## amorphous Si3N4 film surface with NH2 and NH site densities of 4.3 and 4.3 nm⁻², respectively, reaction N-H* + Cu(hfac)2 → N-Cu(hfac)* + Hhfac (Cu(hfac)2 = bis(hexafluoroacetylacetonato)copper), 2.33 nm² of surface per supercell
r2SCAN+rVV10 results
remark: not checked against measurements; its edge-sharing tetrahedra may be unusually reactive; one patch of a glass that a learned potential made; the slab has a lower form
adsorbed-product state energy with respect to the isolated reactants: -0.49 eV
reaction energy between isolated reactants and isolated products: 0.46 eV
reaction energy for desorption of the gaseous product: 0.95 eV

## OH-terminated amorphous Al2O3 (7.2 OH nm⁻²), reaction SiPh(OMe)3 → SiPh(OMe)2* + OMe* (with one of the surface's OH pulled off it and onto the Si, so that the unit has no bond to the surface; SiPh(OMe)3 = trimethoxy(phenyl)silane), 2.22 nm² of surface per supercell
r2SCAN+rVV10 results
remark: one patch of a glass that a learned potential made; the slab has a lower form
q_Bader of the reacting Al atom at the transition state: 2.59 e
q_Bader of the reacting Si atom at the transition state: 3.24 e

## NH-functionalized TiN(111) with all sites of the next N plane taken by NH, reaction MoF6 → MoF5* + F*, 0.93 nm² of surface per supercell
r2SCAN+rVV10 results
remark: this method missed its lab check on barriers; a structure isn't fully relaxed
ETS relative to the separated reactants: -0.98 eV

## bare Ru(0001) slab, H2O adsorbed on a full inhibitor layer of trimethylamine (bound by NMe3 → C3H8N* + ½ H2; 3.2 per nm²), 1.57 nm² of surface per supercell
transition-state theory on r2SCAN+rVV10 results
remark: this method missed its lab check on layers' densities and losses; includes a rearrangement of the surface
Arrhenius parameter Ea of molecular desorption at 250 °C: 0.51 eV
log10 of the pre-exponential for desorption of the adsorbed molecule without reaction, in s⁻¹, at 250 °C: 14.9
log10(k_des/s⁻¹) for molecular desorption at 150 °C: 8.8
log10(k_des/s⁻¹) for molecular desorption at 250 °C: 10.0
log10(k_des/s⁻¹) for molecular desorption at 350 °C: 10.8
log10(k_des/s⁻¹) for molecular desorption at 450 °C: 11.3

## amorphous MoO3 with 4.1 OH per nm² (a model of molybdenum's native oxide), carrying the product of Ru(dmbd)(CO)3 → Ru(dmbd)(CO)2* + CO, reaction Ru(dmbd)(CO)2* + H2 → Ru(dmbd)(CO)2(H2) (which leaves the surface), 1.46 nm² surface unit cell, gas-phase pressure of 10 Pa
transition-state theory on optB88-vdW//r2SCAN+rVV10 results
remark: not checked against measurements; a structure isn't fully relaxed; its electronic state is in doubt; one patch of a glass that a learned potential made; the precursor's own reaction is doubtful
Arrhenius activation energy for desorption of the gaseous product at 250 °C: 1.06 eV
base-10 logarithm of the product desorption rate constant in s⁻¹ at 250 °C: 6.3

## bare Mo(110) slab, reaction [C5H4N]* + MoF6 → F* + [C5H4N]MoF5* at a full inhibitor layer of pyridine (bound by pyridine → C5H4N* + ½ H2; 4.6 per nm²), 1.54 nm² of surface per supercell
r2SCAN+rVV10 results
remark: not checked against measurements; from a constrained structure, not a true saddle
ETS relative to the separated reactants: -0.93 eV

## bare W(110) slab, reaction C8H17S* + H2O → OctSH + OH* at a full inhibitor layer of 1-octanethiol (bound by OctSH → C8H17S* + ½ H2; 6.1 per nm²), 1.48 nm² surface unit cell, gas-phase pressure of 10 Pa
transition-state theory on rev-vdW-DF2//r2SCAN+rVV10 results
remark: r2SCAN+rVV10 missed its lab check on layers' densities and losses
Arrhenius activation energy for desorption of the gaseous product at 250 °C: 1.23 eV
base-10 logarithm of the product desorption rate constant in s⁻¹ at 250 °C: 8.8

## OH-terminated amorphous SiO2 (4.1 OH nm⁻²), reaction C4H7O2* + H2O → nPrCOOH + OH* at a full inhibitor layer of butanoic acid (bound by nPrCOOH + OH* → C4H7O2* + H2O; 3.4 per nm²), 1.45 nm² of surface per supercell
rev-vdW-DF2//r2SCAN+rVV10 results
remark: r2SCAN+rVV10 missed its lab check on layers' densities and losses; one patch of a glass that a learned potential made; the slab has a lower form
adsorbed-product state energy with respect to the isolated reactants: -0.77 eV
reaction energy between isolated reactants and isolated products: 0.31 eV
ΔE, separated reactants → separated products, annealed surface: 0.13 eV
reaction energy for desorption of the gaseous product: 1.08 eV

## wurtzite CoO(0001) with 5.7 bridging OH per nm² (a model of cobalt's native oxide), tricarbonyl(trimethylenemethane)ruthenium adsorbed on a full inhibitor layer of aniline (bound by aniline + OH* → C6H6N* + H2O; 3.6 per nm²), less one molecule per cell,, 1.40 nm² cell, gas at 10 Pa
transition-state theory on optB88-vdW//r2SCAN+rVV10 results
remark: not checked against measurements; this method nearly closes the oxide's gap; with estimated vibrations
log10 of the fractional coverage of physisorbed or chemisorbed intact molecules in equilibrium with the gas at 250 °C, not counting reactions: -6.7

## hydroxylated m-ZrO2(-111) slab carrying 4.5 bridging OH per nm², reaction [C2H5O]* + MoCl5 → Cl* + [C2H5O]MoCl4 at a full inhibitor layer of ethanol (bound by EtOH + OH* → C2H5O* + H2O; 4.5 per nm²), 1.33 nm² surface unit cell, gas-phase pressure of 10 Pa
transition-state theory on optB88-vdW//r2SCAN+rVV10 results
remark: not checked against measurements; in the adsorbed product the ligand only bridges to the surface; with estimated vibrations
Arrhenius activation energy for desorption of the gaseous product at 400 °C: 1.43 eV
base-10 logarithm of the product desorption rate constant in s⁻¹ at 400 °C: 8.6

## OH-terminated amorphous HfO2 (6.7 OH nm⁻²), HfCl4 adsorbed on a full inhibitor layer of octylphosphonic acid (bound by OctPO3H2 + OH* → PC8H17O3* + H* + H2O; 5.0 per nm²), 1.19 nm² surface unit cell, gas-phase pressure of 10 Pa
transition-state theory on r2SCAN+rVV10 results
remark: not checked against measurements; one patch of a glass that a learned potential made; the reference layer relaxed to a lower form; with estimated vibrations
log10 of the fractional coverage of physisorbed or chemisorbed intact molecules in equilibrium with the gas at 250 °C, not counting reactions: -9.9

## amorphous WO3 with 4.1 OH per nm² (a model of tungsten's native oxide), carrying the product of O-H* + Ru(tmm)(CO)3 → O-Ru(CO)3(tmm·H)*, reaction Ru(CO)3(tmm·H)* + H2 → Ru(CO)2(tmm·H)(H2)* + CO, 1.46 nm² of surface per supercell
rev-vdW-DF2//r2SCAN+rVV10 results
remark: not checked against measurements; one patch of a glass that a learned potential made
reaction energy between isolated reactants and isolated products: 1.56 eV

## silicon (100)-(2×1) surface in which every dimer carries one NH2 group and one hydrogen atom (NH2 always on the same side of the row), reaction MoCl5 → MoCl5* (in which the surface's Si-Si bond parts), 1.18 nm² surface unit cell, gas-phase pressure of 10 Pa
transition-state theory on HSE06-D3(BJ)//r2SCAN+rVV10 results
remark: r2SCAN+rVV10 missed its lab check on sticking probabilities; includes a rearrangement of the surface; its electronic state is in doubt; other bonds change too; the adsorbed molecule has a nearly broken bond; the product can fall back, so it assumes a further step that takes 1 s; with estimated vibrations
common logarithm of the net per-site reaction rate in s⁻¹ at 150 °C, competition from other reactions ignored: -11.9
common logarithm of the net per-site reaction rate in s⁻¹ at 250 °C, competition from other reactions ignored: -8.1
common logarithm of the net per-site reaction rate in s⁻¹ at 350 °C, competition from other reactions ignored: -7.0
common logarithm of the net per-site reaction rate in s⁻¹ at 450 °C, competition from other reactions ignored: -6.2

## bare Cu(111) slab, reaction Ru(EtCp)2 → C14H17Ru* + H* (by C-H scission; Ru(EtCp)2 = bis(ethylcyclopentadienyl)ruthenium) at a full inhibitor layer of imidazole (bound by imidazole → C3H3N2* + ½ H2; 6.1 per nm²), less one molecule per cell,, 1.48 nm² surface unit cell, gas-phase pressure of 10 Pa
transition-state theory on optB88-vdW//r2SCAN+rVV10 results
remark: not checked against measurements; with estimated vibrations
Arrhenius activation energy of the reaction from the adsorbed state at 250 °C: 2.11 eV
log10(k/s⁻¹) from the adsorbed state at 250 °C: -6.4
log10 of the back-reaction rate constant in s⁻¹ at 250 °C: 4.6
lg of the reactive collision probability at the surface at 250 °C: -17.4

## bare Co(0001), reaction Hf(NEtMe)4 → C12H31HfN4* + H* (by C-H scission; Hf(NEtMe)4 = tetrakis(ethylmethylamido)hafnium), 1.47 nm² cell
r2SCAN+rVV10 results
dTS(C–H) of the bond cleaved in the reaction: 1.56 Å
lower bound on ν_imag of the transition state: 943 1/cm
zero-point energy of the transition state less that of the separated reactants: -0.14 eV

## bare TiC(100) surface, reaction Hf(NMe2)4 → Hf(NMe2)3* + NMe2* (Hf(NMe2)4 = tetrakis(dimethylamido)hafnium), 1.21 nm² surface unit cell, gas-phase pressure of 10 Pa
transition-state theory on optB88-vdW//r2SCAN+rVV10 results
remark: r2SCAN+rVV10 missed its lab check on sticking probabilities; crowded by its periodic images
Arrhenius activation energy of the reaction from the adsorbed state at 250 °C: 1.05 eV
log10(k/s⁻¹) from the adsorbed state at 250 °C: 3.5
log10 of the back-reaction rate constant in s⁻¹ at 250 °C: 7.1
base-10 logarithm of the per-site forward rate in s⁻¹ at 250 °C, assuming no reverse reaction: 3.4

## AlN(0001) (3 NH2 + 1 NH3 on every four surface Al atoms) with the surface product of N-H* + MoOCl4 → N-MoOCl3* + HCl, reaction MoOCl3* + H2 → MoHCl3(OH)*, 1.00 nm² surface unit cell, gas-phase pressure of 10 Pa
transition-state theory on optB88-vdW//r2SCAN+rVV10 results
remark: not checked against measurements; the polar slab has an unscreened field; the precursor's own reaction is doubtful; with estimated vibrations
log10(k/s⁻¹) from the adsorbed state at 250 °C: -8.1

## pristine cubic TaN(100), distorted, reaction Si(nPr)(OMe)3 → C6H15O3Si* + H* (by C-H scission, with the H going to the surface's N; Si(nPr)(OMe)3 = trimethoxy(propyl)silane), 1.54 nm² of surface per supercell
optB88-vdW//r2SCAN+rVV10 results
remark: r2SCAN+rVV10 missed its lab check on barriers; a structure isn't fully relaxed; its electronic state is in doubt; the ideal slab's distortion is peculiar to this cell
activation energy Ea referenced to the adsorbed state: 1.70 eV
ETS relative to the separated reactants: -1.33 eV

## bare Rh(111) slab, reaction Ru(EtCp)2 → Ru(EtCp)* + EtCp* (Ru(EtCp)2 = bis(ethylcyclopentadienyl)ruthenium), 0.99 nm² of surface per supercell
RPBE//r2SCAN+rVV10 results
remark: not checked against measurements; its electronic state is in doubt; r2SCAN+rVV10's magnetism here may be an artefact
reaction energy from the separated reactants to the adsorbed products, with the surface annealed: -0.09 eV

## clean TiSi2(001) with the C54 structure, reaction C5H13O2Si* + H2O → C5H14O3Si + H* at a full inhibitor layer of trimethoxy(propyl)silane (bound by Si(nPr)(OMe)3 → SiC5H13O2* + CH3O*; 1.3 per nm²), 1.57 nm² of surface per supercell
RPBE//r2SCAN+rVV10 results
remark: r2SCAN+rVV10 missed its lab check on layers' densities and losses; other bonds change too; the slab has a lower form
adsorbed-product state energy with respect to the isolated reactants: -0.23 eV
reaction energy between isolated reactants and isolated products: -0.79 eV
reaction energy for desorption of the gaseous product: -0.56 eV